DFT results

Sr₄Sn₂Bi₅ (space group P1̄) was studied in r2SCAN, where its density of states within about 0.4 eV of the Fermi level equals 0.433 states/eV per atom.
Within TM, Rh₂AgSn₄(101̄1) surface (space group R3̄m) (d_slab = 7.3 Å) (remark: doubtful: it includes the strain energy of another functional's geometry) is found to have a surface energy of 1.02 J/m².
An I substitutional on Te (I_Te) in ordered ScTe₀.₅Se₀.₅ (space group R3m) (doped with 7.69% iodine) was studied in r2SCAN+SOC, where its density of states within about 0.4 eV of the Fermi level equals 0.511 states/eV per atom.
A Cd substitutional on B (Cd_B) (4-fold site) in magnesium tetraboride (space group Pnma) (substituted fraction x = 1/32) was studied in LDA (remark: doubtful: it includes the strain energy of another functional's geometry), where its substitution energy equals 5.37 eV.
Within r2SCAN+rVV10, CsRbAu2S4 (space group P4/m) is found to have an energy of formation of -0.76 eV per atom.
A substitutional N impurity (N_C) in AA-stacked graphite (carbon) (substituted fraction x = 1/36) was studied in MS-PBEl (remark: doubtful), where its net spin moment of the cell equals 0.375 μB and its largest spin moment on one atom equals 0.036 μB.
A neutral Pt-site vacancy (V_Pt) (site 4 of 4) in Sr₃YPt₈ (space group Cm) (36-atom supercell) was studied in r2SCAN, where its density of states within about 0.4 eV of the Fermi level equals 0.560 states/eV per atom.
Within HSE06, InMnGaF₆(112̄0) surface (space group P312) (d_slab = 8.1 Å) is found to have a net moment of 0.56 μB per atom.
Within HSE03, MnRh₅In₄(110) surface (space group P4/mmm) (d_slab = 6.7 Å) is found to have a density of states within about 0.2 eV of the Fermi level of 0.355 states/eV per atom, a spin polarisation near the Fermi level of -3.07 % and a largest spin moment on one atom of 4.335 μB.
Within PBEsol, Mg₃Pd₄Al₂(112̄0) surface (space group P3̄m1) (d_slab = 8.7 Å) (remark: doubtful) is found to have a density of states within about 0.2 eV of the Fermi level of 0.465 states/eV per atom.
The (100) surface of BaAu2SnSb (space group I-4m2) (4.7 Å film) was studied in LDA, where its work function equals 3.48 eV.
Co₃Ni (space group Pmmn) was studied in mBEEF, where its net moment equals 1.48 μB per atom.
Within HSE06, LiScTe₂ (space group Pnnm) is found to have a lattice constant a of 6.811 Å, a lattice constant b of 7.196 Å, a lattice constant c of 4.140 Å, a density of 5.026 g/cm³, a mean distance to the nearest neighbour of 2.907 Å and a mean distance from Sc to its 6 nearest neighbours of 2.928 Å.
A P substitutional on S (P_S) in Y₅Se₅S₂ (space group C2/m) (substituted fraction x = 1/6) was studied in LDA, where its density of states within about 0.4 eV of the Fermi level equals 0.150 states/eV per atom.
Within HSE06, BaCuAs (space group P2₁3) is found to have a calculated widest gap near the Fermi level of 1.317 eV and a calculated gap between filled and empty levels of 1.317 eV.
Within BEEF-vdW, a neutral native Tl interstitial (Tlᵢ) in ThTl₂F₆ (space group P6̄2m) (relative to the pure elements, supercell of 27 atoms) (remark: doubtful: it includes the strain energy of another functional's geometry) is found to have a defect formation energy of 2.86 eV.
Eu substituting for Rb (next to 8 Rb and 6 Sb) in Rb5CuSb2 (space group R-3m) (1 in 20) was studied in PBEsol+SOC (remark: doubtful), where its net spin moment of the cell equals 7.712 μB, its largest spin moment on one atom equals 6.711 μB and its largest orbital moment on one atom, in size equals 0.132 μB.
Within vdW-DF-C09, a thin (101̄0)-oriented layer of Sc₃RuPt₂ (slab thickness ca. 12 Å, Miller indices {211} referred to the underlying cubic lattice) is found to have a density of states within about 0.2 eV of the Fermi level of 0.504 states/eV per atom.
A Cd substitutional on In (Cd_In) in Sc₄InAlN₆ (space group P3m1) (substituted fraction x = 1/4) was studied in PET-OMat-S (machine-learned potential), where its substitution energy equals 1.14 eV.
A thin (001)-oriented layer of YAgS₂ (approximately 12 Å thick, indexed in the unit cell of the ordered structure) was studied in LDA, where its ionization potential equals 5.65 eV.
A F substitutional on O (F_O) in Cs₂Rb₂OBr₂ (space group I4/mmm) (substituted fraction x = 1/5) was studied in PBEsol, where its substitution energy equals -1.79 eV.
Within PET-OMat-S (machine-learned potential), MoGeO₄ (space group I4₁md) (remark: without LO-TO splitting) is found to have a top optical phonon of 773 cm⁻¹.
Within MACE-MPA-0 (machine-learned potential), Co substituting for Cr (site 1 of 2) in Cr3C2 (space group Cmcm) (1 in 18) is found to have a substitution energy of 0.47 eV.
Within PBEsol, MgCuZn₂Se₄ (space group I4̄2m) (remark: without LO-TO splitting) is found to have a top optical phonon of 278 cm⁻¹.
InGa₂Sn(100) surface (space group P4/nmm) (d_slab = 7.4 Å) was studied in TM, where its work function equals 3.99 eV.
Within PBEsol, a Ge substitutional on N (Ge_N) in ZnN₂O₆ (space group Pa3̄) (substituted fraction x = 1/8) is found to have a net spin moment of the cell of 0.999 μB and a largest spin moment on one atom of 0.087 μB.
Within PBEsol, a neutral Ti-on-Si antisite (next to 1 Ni, 3 Si and 3 Ti) in Ti2CoNi2Si10 (space group R-3m) (45-atom cell) is found to have a density of states within about 0.4 eV of the Fermi level of 0.377 states/eV per atom, a spin polarisation near the Fermi level of -3.69 %, a net spin moment of the cell of 2.483 μB and a largest spin moment on one atom of 1.073 μB.
Within PBEsol, MgLaZn₂In (space group I4̄m2) is found to have a volume of 21.8 Å³ per atom.
Within HSE06, Y₂Cr₂CSi₂(100) surface (space group C2/m) (d_slab = 4.3 Å) (remark: doubtful: the k-mesh, or the interpolation on it, may be too coarse) is found to have a work function of 3.72 eV.
Within PBEsol, a Hg substitutional on Al (Hg_Al) (site 2 of 3) in In₄Al₃P₃As₄ (space group Cm) (substituted fraction x = 1/9) is found to have a substitution energy of 1.66 eV.
An atomically thin sheet of NbMoS₄ (space group Pmmn) (1 layer thick) was studied in HSE06+D3(BJ), where its work function equals 6.25 eV.
A neutral Al-site vacancy (V_Al) in Ca₂Rh₃Al (space group R3̄m) (relative to the pure elements, supercell of 24 atoms) was studied in SOGGA (remark: doubtful: it includes the strain energy of another functional's geometry), where its defect formation energy equals 3.48 eV.